Computed values

r2SCAN with HSE06 band edges predicts that a sodium vacancy defect in KNaSmTaO5 (space group P4/nmm) (remark: 4f levels left out) has a (3+/2+) charge transition level above the VBM of 0.36 eV, a (3+/2+) charge transition level below the CBM of 4.72 eV, an acceptor ionization energy (0/−) of 1.15 eV and a (0/−) charge transition level below the CBM of 3.93 eV.

HSE06 hybrid DFT predicts that interstitial N in Ca3N2 (space group R-3c) has a (+/0) charge transition level above the VBM of 1.17 eV, a donor ionization energy (+/0) of 0.54 eV, an acceptor ionization energy (0/−) of 1.42 eV and a (0/−) charge transition level below the CBM of 0.30 eV.

r2SCAN with HSE06 band edges gives a substitutional iodine impurity at the selenium site in Ba2B4Se13 (space group P2_1/c) (4e site (0.46, 0.23, 0.94)) a (+/0) charge transition level above the VBM of 0.77 eV, a donor ionization energy (+/0) of 1.48 eV, an acceptor ionization energy (0/−) of 0.97 eV and a (0/−) charge transition level below the CBM of 1.28 eV.

r2SCAN with HSE06 band edges gives a substitutional chromium impurity at the gallium site in ordered Ga1.75Al0.25O3 (space group P-1) (crystallographic site 2i, (x, y, z) = (0.09, 0.09, 0.7)) a (3+/2+) charge transition level above the VBM of 0.58 eV, a (3+/2+) charge transition level below the CBM of 3.80 eV, a (2+/+) charge transition level above the VBM of 1.36 eV, a (2+/+) charge transition level below the CBM of 3.02 eV, a (+/0) charge transition level above the VBM of 3.03 eV and a donor ionization energy (+/0) of 1.35 eV.

r2SCAN with HSE06 band edges gives a substitutional carbon impurity at the oxygen site in tetragonal LaOF (space group P4/nmm) a (4+/2+) charge transition level above the VBM of 2.63 eV, a (4+/2+) charge transition level below the CBM of 3.73 eV, a (2+/+) charge transition level above the VBM of 2.88 eV, a (2+/+) charge transition level below the CBM of 3.48 eV, a (−/2−) charge transition level above the VBM of 3.87 eV and a (−/2−) charge transition level below the CBM of 2.49 eV.

HSE06 hybrid DFT predicts that a substitutional scandium impurity at the magnesium site in magnesium platinum oxide (Mg2Pt3O8) (space group C2/m) has a (+/0) charge transition level above the VBM of 1.99 eV, a donor ionization energy (+/0) of 1.05 eV, an acceptor ionization energy (0/−) of 2.25 eV and a (0/−) charge transition level below the CBM of 0.79 eV.

r2SCAN with HSE06 band edges predicts that a substitutional nitrogen impurity at the oxygen site in magnesium beryllium oxide (MgBeO2) (space group Pna2_1) (Wyck. 4a, frac. coords. 0.11 0.15 0.43) has a (3+/2+) charge transition level above the VBM of 0.56 eV, a (3+/2+) charge transition level below the CBM of 5.99 eV, a (2+/+) charge transition level above the VBM of 0.88 eV, a (2+/+) charge transition level below the CBM of 5.67 eV, a (+/0) charge transition level above the VBM of 1.48 eV and a donor ionization energy (+/0) of 5.07 eV.

r2SCAN with HSE06 band edges gives a substitutional lithium impurity at the zinc site in ZnTaO3F (space group P-1) (remark: further charges may be stable) an acceptor ionization energy (0/−) of 1.23 eV and a (0/−) charge transition level below the CBM of 4.74 eV.

r2SCAN with HSE06 band edges predicts that a substitutional chlorine impurity at the sulfur site in AgCu2PS4 (space group I-42m) has a (+/0) charge transition level above the VBM of 1.09 eV, a donor ionization energy (+/0) of 1.44 eV, an acceptor ionization energy (0/−) of 1.30 eV and a (0/−) charge transition level below the CBM of 1.23 eV.

r2SCAN with HSE06 band edges predicts that a native oxygen interstitial in Cd2(SO4)(OH)2 (space group C2/c) has a (+/0) charge transition level above the VBM of 1.25 eV, a donor ionization energy (+/0) of 3.32 eV, a (0/2−) charge transition level above the VBM of 3.15 eV and a (0/2−) charge transition level below the CBM of 1.42 eV.

HSE06 hybrid DFT gives a substitutional silicon impurity at the vanadium site in aluminum vanadium oxide (AlVO4) (space group C2/m) an acceptor ionization energy (0/−) of 1.53 eV and a (0/−) charge transition level below the CBM of 2.34 eV.

r2SCAN with HSE06 band edges gives a sulfur vacancy defect in TbSF (space group P4/nmm) (remark: further charges may be stable; 4f levels left out) a (2+/+) charge transition level above the VBM of 1.97 eV and a (2+/+) charge transition level below the CBM of 0.20 eV.